DFT results

Task: estimate the vdW-DF-cx result for BiNbO4 (C2/c).
Answer: me* 1.10 m0

Q: What does HSE06 give for stannite Cu2HgGeTe4 (I-42m) (remark: doubtful)?
A: The me* is 0.04 m0.

Q: What does HSE06 give for ZrGe2S5Te (Cm)?
A: The me* is 0.45 m0.

Task: estimate the TASK result for Ba2PtO4 (Pbam).
Answer: me* 6.04 m0

Q: What does MGGAC give for CsIrS2 (R-3m)?
A: The me* is 0.45 m0.

Q: What does HLE16 give for Mg2SiTeSe3 (Cm)?
A: The me* is 1.21 m0.

Task: estimate the mTASK result for SrCaAgAs (F-43m).
Answer: me* 0.18 m0

Task: estimate the HISS result for Pb5SnTe6 (C2/m) (remark: doubtful).
Answer: me* 0.14 m0

Q: What does LDA give for ordered Sn0.2Si0.8C (I-4) (remark: doubtful)?
A: The me* is 0.31 m0.

Task: estimate the r2SCAN result for Ca2Na2SeTeF2 (P4mm).
Answer: me* 0.35 m0

Task: estimate the r2SCAN result for Cs3RbTlBr5 (P1) (remark: doubtful).
Answer: me* 0.75 m0

Q: What does PBEsol give for ordered BeSe0.5Te0.5 (I-42d) (remark: doubtful)?
A: The me* is 0.33 m0.

Task: estimate the PBEsol result for Cu3Y2AlO6 (C2/m) (remark: doubtful).
Answer: me* 0.93 m0

Task: estimate the HSE06+D3(BJ) result for Bi3SbTe4I4 (P3m1).
Answer: me* 0.37 m0

Q: What does LDA give for ordered Ga0.625Al0.375Sb (Amm2)?
A: The me* is 0.02 m0.

Task: estimate the TASK result for ZnIn2Te2Se2 (C2).
Answer: me* 0.20 m0

Task: estimate the r2SCAN result for Ba2AuAs (R3m).
Answer: me* 0.42 m0

Task: estimate the r2SCAN result for Bi2In2SO5 (P1).
Answer: me* 0.47 m0

Task: estimate the TASK result for PbHgS2 (P-3m1).
Answer: me* 0.26 m0

Task: estimate the HSE06+D3(BJ) result for ZrSn2S3Se3 (P3m1).
Answer: me* 0.59 m0

Task: estimate the r2SCAN result for Ga2AlSb2As (Imm2) (remark: doubtful).
Answer: me* 0.21 m0

Q: What does mBEEF give for MgScInS4 (Imma)?
A: The me* is 0.25 m0.

Task: estimate the rev-vdW-DF2 result for Hg3S2Se (C2/c) (remark: doubtful).
Answer: me* 0.34 m0

Task: estimate the LDA result for Rb2NaInF6 (I4/m).
Answer: me* 0.54 m0

Q: What does TM give for Ba2InBiO6 (R-3)?
A: The me* is 0.48 m0.

Task: estimate the r2SCAN result for NaSr2AgCl6 (R3).
Answer: me* 0.46 m0

Q: What does PBEsol give for Cs2HSeI (P21/m)?
A: The me* is 0.35 m0.

Task: estimate the r2SCAN result for Li2ZnPbO4 (I-42m).
Answer: me* 0.29 m0

Task: estimate the HISS result for Au4SnSiS6 (Cm) (remark: doubtful: it relaxed to a cell whose proportions differ from the given one's by over 8%).
Answer: me* 0.88 m0

Q: What does MS2 give for Al2SiS (I-42d)?
A: The me* is 0.35 m0.

Task: estimate the PBEsol+D3(BJ) result for Mg3O2Se (Immm).
Answer: me* 0.23 m0

Q: What does GLLB-SC give for B4P2AsSb (Amm2) (remark: doubtful)?
A: The me* is 0.31 m0.